Q: What does the study of a defect in DD-RSH-CAM (with r2SCAN+rVV10's lattice and size correction) give for the V_Dy defect in monoclinic CsDy5S8 (C2/m) (remark: 4f levels left out)?
A: The E_C − E_D (DD-RSH-CAM) is 1.89 eV, the acceptor charge transition level (CTL) of the defect above E_V in DD-RSH-CAM is 1.75 eV and the DD-RSH-CAM depth of the defect's deepest level from the nearer band edge is 1.75 eV.

Q: What does the study of a defect in DD-RSH-CAM (with r2SCAN's lattice and size correction) give for the Mg_i defect in tetragonal Zn5Al2S8 (I-4m2)?
A: The E_C − E_D (DD-RSH-CAM) is 0.59 eV and the DD-RSH-CAM depth of the defect's deepest level from the nearer band edge is 0.59 eV.

Task: estimate the the study of a defect in DD-RSH-CAM (with r2SCAN+rVV10's lattice and size correction) result for interstitial Be in alacranite (As8S9) (P2/c).
Answer: E_C − E_D (DD-RSH-CAM) 1.76 eV and DD-RSH-CAM depth of the defect's deepest level from the nearer band edge 1.18 eV

Task: estimate the the study of a defect in DD-RSH-CAM (with r2SCAN's lattice and size correction) result for the Zn_i defect in α-Ge.
Answer: E_C − E_D (DD-RSH-CAM) 0.19 eV and DD-RSH-CAM depth of the defect's deepest level from the nearer band edge 0.19 eV

Q: What does the study of a defect in DD-RSH-CAM (with r2SCAN's lattice and size correction) give for the H_i defect in orthorhombic CsBe4(BO3)3 (Pnma)?
A: The E_C − E_D (DD-RSH-CAM) is 3.94 eV, the acceptor charge transition level (CTL) of the defect above E_V in DD-RSH-CAM is 5.78 eV, the DD-RSH-CAM depth of the defect's deepest level from the nearer band edge is 3.94 eV and the formation energy of interstitial H⁺ with the Fermi level at the valence band maximum (DD-RSH-CAM, H2 gas reference) is -3.85 eV.

Task: estimate the the study of a defect in DD-RSH-CAM (with r2SCAN's lattice and size correction) result for the Cl_i defect in orthorhombic Bi2ZnO5 (Pbca).
Answer: E_C − E_D (DD-RSH-CAM) 0.26 eV, acceptor charge transition level (CTL) of the defect above E_V in DD-RSH-CAM 1.93 eV and DD-RSH-CAM depth of the defect's deepest level from the nearer band edge 0.26 eV

Task: estimate the the study of a defect in DD-RSH-CAM (with r2SCAN's lattice and size correction) result for the Fe_i defect in monoclinic ordered MgGeAs1.5P0.5 (C2).
Answer: E_C − E_D (DD-RSH-CAM) 0.31 eV, acceptor charge transition level (CTL) of the defect above E_V in DD-RSH-CAM 1.93 eV and DD-RSH-CAM depth of the defect's deepest level from the nearer band edge 0.67 eV

Task: estimate the a hydrogen-like model (on r2SCAN's band mass) result for the Ag_i defect in β-SiC (remark: a hydrogen-like estimate).
Answer: E_C − E_D (DD-RSH-CAM) 0.04 eV